Calculated properties

BN, recoiling N atom, hexagonal BN structure, bonded to 3 B, 192-atom cell at 0 K, at r2SCAN+rVV10's lattice, kicked about 3° off [11-20], 33° from pointing at a bonded neighbour, on a line that passes 0.1 Å from the N atom 2.5 Å ahead, one trajectory after a recoil of 32.6 eV; r²SCAN molecular dynamics; time of maximum E_pot 29.0 fs; recoil atom displacement at peak potential energy 2.32 Å; d_min(B–B) reached in the cell 1.85 Å; B–N distance of closest approach in the simulation cell 1.03 Å; d_min(N–N) reached in the cell 1.37 Å